Calculations on the (110) surface plane of Ga3Ti2 (#83) (17.6 Å film) with PBEsol yield an E_vac − E_F of 3.82 eV.
Calculations on the (110) surface plane of NiPtCo3Fe5 (#99) (3.8 Å film) with HSEsol (remark: doubtful: it includes the strain energy of another functional's geometry) yield a surface energy of 2.54 J m-2.
Calculations on iron(II) tantalate (#12) with r2SCAN yield a formation energy of -2.68 eV/atom.
With PET-MAD-S 1.6 (machine-learned potential), we obtain for FrK2As (Fm-3m) a mean atomic volume of 36.5 Å^3/atom.
Calculations on a neutral vacant cobalt site (next to 5 Co, 4 Mn and 3 Ni) in Ni3Co4Fe3Mn2 (#8) (36-atom cell) with SOGGA (remark: doubtful: the cells may be in different spin or electronic states, so their differences needn't come from the stated change) yield a D(E) averaged from about 0.4 eV below to about 0.4 eV above E_F of 1.401 states/eV per atom, a spin polarisation near the Fermi level of -15.55 %, a total magnetic moment per cell of 33.18 μB and a largest atomic spin magnetic moment of 2.280 μB.
With r2SCAN, we obtain for RhCaSi (#129) a lattice parameter a of 4.110 Å and a cell length c of 6.937 Å.
With r2SCAN+rVV10, we obtain for the neutral copper self-interstitial in copper(III) oxide (#65) (30-atom cell, Cu-rich) an E_form of 0.29 eV.
Calculations on the (001) surface plane of AuBa2O4 (#139) (12.9 Å film) with HSE12s yield a D(E) averaged from about 0.2 eV below to about 0.2 eV above E_F of 0.046 states/eV per atom.
Calculations on the (11-20) surface plane of cobalt(II) oxide (#186) (8.6 Å film) with LDA (remark: not the ground state) yield a largest atomic spin magnetic moment of 1.462 μB.
Calculations on the (101) surface plane of Co3TaTi2 (#123) (11.0 Å film) with r2SCAN yield a D(E) averaged from about 0.2 eV below to about 0.2 eV above E_F of 0.691 states/eV per atom, a spin polarisation near the Fermi level of 39.30 % and a largest atomic spin magnetic moment of 1.524 μB.
With HSE06, we obtain for Ni3Ca2O8 (#12) a lattice parameter a of 10.90 Å, a unit cell dimension b of 5.703 Å, a cell length c of 4.854 Å, a crystal density of 4.480 g/cc, a mean NN distance of 1.901 Å and a lattice parameter β (conventional cell) of 109.3 deg.
With BEEF-vdW, we obtain for Tl2LiAgI2Cl2 (Pmm2) a formation energy of -1.02 eV/atom.
Calculations on a (10-10) slab of Pt2Nb3Ti4 (about 8 Å thick (on the ordered crystal's own axes), with Au for the outermost Pt) with HSE12s (remark: doubtful: this k-mesh is coarse for a metal) yield an E_vac − E_F of 3.89 eV.
With rev-vdW-DF2, we obtain for a two-dimensional crystal of Bi2Te3-type indium(III) telluride (#166) (1 layer) an E_vac − E_F of 5.57 eV.
With PBEsol, we obtain for the (10-10) surface plane of InAu (#194) (11.2 Å film) a D(E) averaged from about 0.2 eV below to about 0.2 eV above E_F of 0.421 states/eV per atom.
Calculations on a neutral vacant germanium site (site 2 of 2) in LaGe2NbO8 (#82) (60-atom cell) with TM yield a total magnetic moment per cell of 4 μB and a largest atomic spin magnetic moment of 0.426 μB.